Calculated properties

DFT-r2SCAN predicts that Zn3Cd2HgTe6 (P3m1) has an average volume per atom of 31.9 Å³ per atom.
DFT-HSE06 predicts that Ba3InO (Pm-3m) (+3% biaxial strain in the (001) plane) has a theoretical bandgap energy of 0.00 eV.
DD-RSH-CAM predicts that LiBSiS4 (I-4) has a theoretical bandgap energy of 4.60 eV.
PET-OMAD-S (machine-learned potential) gives AgAlSTe (I212121) an E_form of -0.48 eV atom⁻¹.
DFT-HSE06 gives Ti4ZnCoN2 (Amm2) (+2.4% biaxial strain in the (010) plane) an average volume per atom of 12.3 Å³ per atom.
DFT-HSE06 gives TaNbSi3C5 (P3m1) (at 4.5 GPa) (remark: doubtful: the average over energy may be far from the value at the Fermi level itself, and can even change the other way) a density of electronic states g(E) within roughly 0.2 eV on either side of the Fermi level of 0.255 states/eV per atom.
MACE-MPA-0 (machine-learned potential) predicts that WCuAl (Imma) has an average volume per atom of 13.6 Å³ per atom.
r2SCAN+rVV10 gives LaTlSSe (P-6m2) a theoretical bandgap energy of 1.91 eV.